{"formula": "SrZnAsF", "sg": "P4/nmm, tetragonal", "case": "wavelength: 700", "xc": "HSE06 with independent particles", "ε∞ (HSE06-IPA)": 6.89}